| Crystal | Symmetry | System | Theory | Remark | Surface formation energy [J m⁻²] |
|---|---|---|---|---|---|
| BaH4O2Br2(001) surface | C2/c | 11.4 Å film | HSE | - | 0.15 |
| VRu3(10-10) surface | P63/mmc | 14.0 Å film | mBEEF | doubtful: it includes the strain energy of another functional's geometry | 2.40 |